interstitial O in amorphous InGaZnO4, at a site where it rests at charge 0 as a peroxide ion, with O bonded to Ga at 1.87 Å, Zn at 2.24 Å, and O bonded to Zn at 2.02 Å, Zn at 2.17 Å, In at 2.31 Å | DFT-HSE06 (remark: a learned potential made the glass; not checked against measurements, and a related check on crystals missed; a single hole may be bound too weakly; one site in one model; includes a lasting rearrangement of the glass) | transition level below conduction band (0/-1): 0.67 eV | transition level above valence band (0/-1): 1.98 eV
GeSi3 (P-4m2), Au on Si's site, an ordered alloy, on the 2g site with 2 Si + 2 Ge neighbours at a mean 2.38 Å | DD-RSH-CAM (remark: spin-orbit coupling matters here, and is left out; less sure for a partly filled d or f shell; this method missed its lab check) | transition level below conduction band (0/-1): 0.29 eV
interstitial H in non-crystalline Sn-Zn oxide of metal ratio Sn:Zn = 1:2, mean of the samples | DFT-r2SCAN (remark: a learned potential made the glass; not checked against measurements; the RPA puts such levels lower in energy; some of its traps are shallow in r2SCAN, and may ionise in a larger cell) | transition level below conduction band (+1/-1, between each charge's most stable site): -0.58 eV
interstitial H in a non-crystalline In-Ga-Mg mixed oxide (In:Ga:Mg = 1:1:1 by moles of metal), mean value over the sites | HISS (remark: a learned potential made the glass; not checked against measurements) | transition level below conduction band (+1/-1, counting only the hydride at -1): -0.19 eV